First-principles data

Calculations on HF-treated amorphous HfO2 (bare before treatment, 7.5 HF/nm² adsorbed) (1.20 nm² surface cell) with r2SCAN+rVV10 (remark: a rebuilt layer, which a real surface needn't reach; from a provisional projection; one patch of a glass that a learned potential made) yield a mean pre-modification ICOHP of the unbroken back bonds to Hf for a lifted surface O atom that binds 2 added H of -6.13 eV and an ICOHP_avg of retained O–Hf back bonds following the modification step (lifted surface O coordinated by 2 introduced H) of -3.22 eV.